When the Pd-Au-Sn compound PdAu3Sn6 in P3m1 is calculated with DFT-PBEsol, the enthalpy of formation is -0.26 eV per atom. When the point defect Ge(Ru)^0 in LaRu2GeP in I4mm (25 atoms per supercell) is calculated with HSEsol, the DOS within ~0.4 eV of EF is 0.381 states/eV per atom. We ran DFT (LDA) on Ba4SSe3 (11-20) in R-3m (9.2 Å thick layer) (remark: doubtful: it includes the strain energy of another functional's geometry) and found that its surface energy γ is 0.76 J/m². When the point defect V(F)^0 in francium lead fluoride FrPbF3 in R3c (30 atoms per supercell) is calculated with LAK, the net spin magnetization integrated over the cell is 1 μB and the maximum site-projected spin moment is 0.223 μB. We ran DFT (r2SCAN) on the zirconium selenide Zr3Se2 in Fmmm and found that its unit cell dimension a is 5.130 Å, its lattice parameter b is 5.133 Å, its c-axis length is 17.00 Å, its D_calc is 6.405 g/cm3, its average nearest-neighbor distance is 2.763 Å and its mean interatomic distance between selenium and its 5 nearest neighbouring atoms is 2.764 Å. We ran DFT (r2SCAN) on As substituting for Si (next to 1 Fe, 7 Hf and 1 Si) in Hf2FeSi2 in C2/m (1 in 12) and found that its unit cell dimension a is 9.717 Å, its lattice parameter b is 3.883 Å, its c-axis length is 9.352 Å, its average distance from the impurity site to the 9 nearest atoms is 2.717 Å and its relative change in volume per atom is 0.266 %. When the (110) facet of Mg-Pd-Au compound Mg2PdAu8 in C2/m (11.6 Å thick layer) is calculated with HISS, the theoretical band gap is 0.00 eV. When Pb substituting for Zn in wurtzite ZnSe in P63mc (1 in 18) is calculated with TASK, the theoretical width of the largest electronic gap close to EF is 2.110 eV and the theoretical HOMO-LUMO energy gap ΔEHL is 2.110 eV. Measurements on undoped ZnSe (wurtzite, P63mc) find a band gap of 2.8 eV (300 K, direct). We ran DFT (r2SCAN) on a neutral Y-on-In antisite in Y2InP in R-3m (28-atom cell) and found that its DOS within ~0.4 eV of EF is 0.548 states/eV per atom. When the point defect V(Cd)^0 (site 2 of 2) in cadmium oxide in Pmmn (24 atoms per supercell) is calculated with optB88-vdW, the net spin magnetization integrated over the cell is 2 μB and the maximum site-projected spin moment is 0.392 μB. We ran DFT (r2SCAN) on the (110) facet of Mg-Ti-Mo compound MgTi2Mo in P4/mmm (11.4 Å thick layer) and found that its vacuum work function is 4.27 eV. When the calcium europium bismuth antimonide Ca3EuBi2Sb4 in Cm is calculated with DFT-PBEsol, the magnetization M is 0.67 μB/atom.